Simulation summary

MgCd2Zn2S5 [Imm2] by PBEsol (remark: without LO-TO splitting) → highest-frequency Γ mode without LO–TO splitting 384 cm⁻¹
CoY2Zn [Fm-3m, cubic] by PBEsol (remark: without LO-TO splitting) → highest-frequency Γ mode without LO–TO splitting 178 cm⁻¹
MgSSe2Zn2 [I-4m2, tetragonal] by PBEsol (remark: without LO-TO splitting) → highest-frequency Γ mode without LO–TO splitting 339 cm⁻¹
Bi3ScSe6 [P2_1/m, monoclinic] by r2SCAN (remark: without LO-TO splitting) → highest-frequency Γ mode without LO–TO splitting 214 cm⁻¹
InSSc2 [R3m, rhombohedral] by vdW-DF3-opt2 (remark: without LO-TO splitting) → highest-frequency Γ mode without LO–TO splitting 359 cm⁻¹
C2InSnY4 [P-6m2, hexagonal] by PBEsol (remark: without LO-TO splitting) → highest-frequency Γ mode without LO–TO splitting 471 cm⁻¹
Al4LaNb2 [I4/mmm, tetragonal] by PBEsol (remark: without LO-TO splitting) → highest-frequency Γ mode without LO–TO splitting 336 cm⁻¹
CoAgAl2 [I-4m2] by PET-OMat-S (machine-learned potential) (remark: without LO-TO splitting) → highest-frequency Γ mode without LO–TO splitting 335 cm⁻¹
MgPb2S3 [P-3m1, trigonal] by PBEsol (remark: without LO-TO splitting) → highest-frequency Γ mode without LO–TO splitting 279 cm⁻¹
Zn2ZrF8 [C2/m] by PBEsol (remark: without LO-TO splitting) → highest-frequency Γ mode without LO–TO splitting 616 cm⁻¹
TiMo2 [I4/mmm] by EAM (force field) (remark: without LO-TO splitting) → highest-frequency Γ mode without LO–TO splitting 273 cm⁻¹
C4NbTa4 [I4/m, tetragonal] by PBEsol (remark: without LO-TO splitting) → highest-frequency Γ mode without LO–TO splitting 726 cm⁻¹
K2PtSb2 [Cmcm] by PET-MAD-S 1.6 (machine-learned potential) (remark: without LO-TO splitting) → highest-frequency Γ mode without LO–TO splitting 208 cm⁻¹
GeSSc2 [R-3m, rhombohedral] by PBEsol (remark: without LO-TO splitting) → highest-frequency Γ mode without LO–TO splitting 304 cm⁻¹
Ti2Ni3Cu [P-3m1] by EAM (force field) (remark: without LO-TO splitting) → highest-frequency Γ mode without LO–TO splitting 292 cm⁻¹
S2Se4Sn2Zr [C2/m, monoclinic] by SevenNet-l3i5+D3(BJ) (machine-learned potential) (remark: without LO-TO splitting) → highest-frequency Γ mode without LO–TO splitting 291 cm⁻¹
LaNRhSi [P4/nmm, tetragonal] by SevenNet-l3i5 (machine-learned potential) (remark: without LO-TO splitting) → highest-frequency Γ mode without LO–TO splitting 661 cm⁻¹
B2Ni3Pt2 [C2/m, monoclinic] by PET-OMat-S (machine-learned potential) (remark: without LO-TO splitting) → highest-frequency Γ mode without LO–TO splitting 532 cm⁻¹
O4Ra2Zr [I4/mmm, tetragonal] by PET-MAD-S 1.6 (machine-learned potential) (remark: without LO-TO splitting) → highest-frequency Γ mode without LO–TO splitting 491 cm⁻¹
NiSb2Sn [P3m1, trigonal] by SevenNet-0 (machine-learned potential) (remark: doubtful: it relaxed to a cell whose proportions differ from the given one's by over 8%; without LO-TO splitting) → highest-frequency Γ mode without LO–TO splitting 228 cm⁻¹
Fe2NiPd3 [C2/m, monoclinic] by PET-OMat-S (machine-learned potential) (remark: without LO-TO splitting) → highest-frequency Γ mode without LO–TO splitting 251 cm⁻¹
AlLaMgNi [Cmc2_1, orthorhombic] by SevenNet-l3i5 (machine-learned potential) (remark: without LO-TO splitting) → highest-frequency Γ mode without LO–TO splitting 254 cm⁻¹
As3Ba2Ta [Cmcm, orthorhombic] by PET-OMAD-S (machine-learned potential) (remark: doubtful: it relaxed to a cell whose proportions differ from the given one's by over 8%; without LO-TO splitting) → highest-frequency Γ mode without LO–TO splitting 256 cm⁻¹
HfSiTi [P4/nmm, tetragonal] by PET-OMat-S (machine-learned potential) (remark: without LO-TO splitting) → highest-frequency Γ mode without LO–TO splitting 339 cm⁻¹